First-principles data

* Ag3Au2Sn intermetallic (R32), (01-12) surface: r²SCAN surface energy 0.76 J/m²
* Rb2PdP2 (Cmcm), (130) surface: r²SCAN (remark: may be polar) surface energy 0.42 J/m²
* Rh2Ag intermetallic (P-3m1), (01-11) surface: r²SCAN surface energy 1.64 J/m²
* ZrAgZn intermetallic (I4mm), (107) surface: r²SCAN surface energy 1.43 J/m²